Crystal  Space group  Case  Method  Remark  Formation energy at the VBM for charge state +4 [eV]  Formation energy at the VBM for charge state +3 [eV]  Formation energy at the VBM for charge state +2 [eV]  Formation energy at the VBM for charge state -1 [eV]  Formation energy at the VBM for charge state -2 [eV]
AgMg2InS4  I-42m  Mg vacancy, in the growth that favours it most  r2SCAN with HSE06 band edges  further charges may be stable  2.37  1.72  1.55  3.29  4.88